* a-InGaZnO4 at a low density of 5.53 g/cm³, O vacancy holding one H (charge 0; as H on metal; the missing O was bonded to 2 In, 1 Ga and 1 Zn; nearest metals Ga at 1.8 Å, In at 2.0 Å, In at 2.5 Å, Zn at 2.6 Å and In at 3.2 Å): HSE06 (remark: not checked against measurements; a learned potential made the glass) excess energy over the mean of the next higher and next lower charge states (positive means never the ground state) 1.14 eV
* an O vacancy with added H near the interface of amorphous Al2O3 on monolayer WSe2, 1.7 Å into the amorphous Al2O3 from interface 1: r2SCAN+rVV10 (remark: one site in one model; one charge is only metastable; the passivant doesn't stay bonded at the defect; a nearby site is lower; a lower state of another sort isn't counted; includes a wider rearrangement of the stack; an unsure charge correction; its depth differs with its charge; the same calculation in HSE06 missed its lab check) trap energy above the valence band of 1L WSe2, +3/+1 transition -0.96 eV
* cobalt metal(0001) slab (space group P63/mmc), without surface reconstruction: PBEsol (remark: not checked against measurements) surface energy σ 2.52 J/m² [expt.: Co (phase not stated): mean surface energy = 2.282 J/m² (high temperature, printed temperature unit doubtful)]
* La,V-codoped polar orthorhombic HfO2 (Pca2₁) with 6.25% La and 6.25% V on the cation sites, zero external stress, one Hf28La2V2O64 SQS supercell, one domain, index 1 for the long axis and 3 for the polar axis, pointing along P relative to fluorite: r2SCAN (remark: not checked against measurements) stiffness coefficient C11 283 GPa, stiffness coefficient C22 357 GPa, stiffness coefficient C33 374 GPa, stiffness coefficient C23 128 GPa, stiffness coefficient C13 92 GPa, stiffness coefficient C12 108 GPa
* aqueous-phase oxidation by H2O2 of the Si-H bond in silicon modeled as a SiH(SiH3)2-H cluster, reactants plus 6 explicit H2O, etchant conc. 1 M, multistep oxidative route: ωB97M-V/C-PCM//B3LYP-D4 (remark: this method missed its lab check) ΔG(separated reactants → reactant complex) at 25 °C 36.8 kJ mol⁻¹, first transition-state free energy referenced to the reactants at infinite separation (silicon–oxygen bond formation, 25 °C) 115.4 kJ mol⁻¹, ΔG_IM relative to the sum of the isolated reactants (adduct intermediate, T = 25 °C) 101.1 kJ mol⁻¹, G(TS2) − G(separated reactants) for H–O bond making, Si–H and O–O bond breaking and H transfer at 25 °C 151.1 kJ mol⁻¹, G_rel of the product complex (25 °C, reference: infinitely separated reactants) -380.0 kJ mol⁻¹
* bare Cu(111) surface, band of the symmetric Cu-O stretch of O bonded to three Cu (one mode per cell) at the reacting site after the step MoO2Cl2 → MoOCl2* + O*, slab model with a cell area of 0.9 nm²: PBEsol (remark: the product may have lower forms) mean bond length ⟨r⟩ of the stretching bonds 1.869 Å
* a free-standing (001) film of 6 cation layers cut from monoclinic (P21/c) Hf0.5Zr0.5O2, Hf and Zr in alternate planes, 2×1 cell, bare, doped with 1 Ce for Hf per 53 Å² cell, dopants in the outermost cation layer at the face with the lower vacuum level before doping: LDA on r2SCAN+rVV10 geometries (remark: not checked against measurements) energy of solution per Ce ion, fluorite CeO2 taken up, monoclinic HfO2 given off -0.348 eV per Ce, doping-induced change in the vacuum-level step (face with the higher undoped vacuum level minus face with the lower) 0.60 eV
* otherwise clean GaSb(110) surface, reaction C2H5* → H* + C2H4(g) (β-hydride elimination; the group's β H atom goes to a surface Sb atom that is three or more bonds from its site) at two bonded surface atoms (Ga-C2H5 and bare Sb), 1.58 nm² simulation cell: r2SCAN+rVV10 TS distance between the H and Sb atoms that become bonded 1.76 Å, TS bond length of the C–H bond that is cleaved 2.04 Å, R(Ga-C) in the transition-state geometry, shorter of the two bonds broken 2.08 Å, TS bond length of the longer of the two Ga–C bonds that are cleaved 3.08 Å, lower bound on the size of the imaginary frequency along the reaction coordinate at the TS 90 1/cm
* Ni2Al3 (space group P-3m1), Nb atom occupying a Ni lattice site (NbNi): PBEsol on r2SCAN geometries (remark: not checked against measurements; may not be converged with the cell's size) defect formation energy of dissolved Nb, chemical potentials fixed by bulk Nb and bulk Ni 3.84 eV
* vapor-phase exchange reaction [V(N(CH3)2)4] + AlH3 → [VH(N(CH3)2)3] + AlH2(N(CH3)2): PBE0-D3(BJ)//ωB97X-D3(BJ) (remark: not checked against measurements) transition-state enthalpy at 298 K relative to the separated reactants, doublet path, step 1 of 2 -18.8 kJ mol⁻¹
* tetragonal P42/nmc Hf0.5Zr0.5O2 co-doped with Gd on 12.5% of cation sites and F on 6.25% of anion sites, unstressed, disorder represented by a single Hf14Zr14Gd4O60F4 quasirandom cell: HSE06 (remark: not checked against measurements; the tetragonal cell is distorted, and is tetragonal only on average) direction-averaged optical permittivity 4.40
* RuCl4* dissociation into RuCl3* and Cl* on Al-terminated RuAl(100) with 16.7 preadsorbed H atoms per nm², periodic surface cell of 1.07 square nanometres: harmonic transition-state theory on rev-vdW-DF2 (remark: this method missed its lab check on clean surfaces' barriers; the layer rearranges into a higher form than its reference, and a lower one may exist; it may split as it lands; may be too fast, as any rise to the separated fragments isn't counted) log10 k_fwd (s⁻¹) at 200 °C 5.2, log10 k_fwd (s⁻¹) at 300 °C 6.5, log10 k_fwd (s⁻¹) at 400 °C 7.5
* bare α-Al2O3 (0001) substrate, N atom (in C8H24N4Ta; bonded to 2 C and Ta, and to Al of the surface; one of 2 alike) of reacted Ta(NMe2)5 (split into C8H24N4Ta (on Al and O) and C2H6N (on Al)), 0.73 nm⁻² coverage: r2SCAN ΔSCF on r2SCAN+rVV10 geometries (remark: not checked against measurements; other products may be lower) nitrogen 1s core-level binding-energy shift relative to N bonded to 2 C and Ta in gaseous Ta[N(CH3)2]5, mean of 5 atoms of this kind 1.42 eV, initial-state term of the N 1s BE shift, ref. N bonded to 2 C and Ta in gaseous Ta(NMe2)5 (average of 5 such atoms) 2.03 eV, final-state contribution to the N 1s core-level shift vs. N bonded to 2 C and Ta in gas-phase Ta(NMe2)5, averaged over 5 such atoms -0.61 eV
* the reaction Hf(NH3)F4* → HfF4* + NH3* on Hf/N-terminated HfN(100): rev-vdW-DF2 TS Hf···N distance (bond cleavage) 3.41 Å, transition-state imaginary-mode wavenumber with immobile slab atoms, sign dropped 134 1/cm, total net Bader charge of the adsorbed species in the TS geometry -0.91 e, ZPE(TS) − ZPE(reactant state) -0.05 eV
* gaseous ScH(OiPr)2⁺, doublet, rearranged, cation of: hydridodiisopropoxoscandium: ωB97X-D3(BJ) stockholder (Hirshfeld) charge on Sc 0.76 e, net Hirshfeld spin population at the Sc site 0.97
* amorphous multicomponent oxide with In, Ga and Zn cations in a mole ratio of 3:2:1, O atom (neighbours Ga at 1.88 Å (which has 6 O), Ga at 1.92 Å (5 O), Zn at 1.94 Å (4 O), Zn at 2.37 Å (5 O)), defect-free, melt-quenched sample 6, broadened by 1 eV, energy scale aligned to the experimental peak of ZnO: r2SCAN with half a core hole (remark: such values missed their lab check; a learned potential made the glass) rising-edge energy at 0.25 Mb in the O K-edge absorption spectrum 532.58 eV, centre of gravity of the oxygen K-edge X-ray absorption spectrum over 528–548 eV 539.28 eV, position of the 1st of 4 absorption peaks at the O K edge 535.1 eV, O K-edge photoabsorption peak location (no. 2 of 4) 537.7 eV, photon energy at the 3rd of 4 O K-edge absorption maxima 541.5 eV, location of the 4th of 4 maxima in the O K-edge absorption cross-section 543.6 eV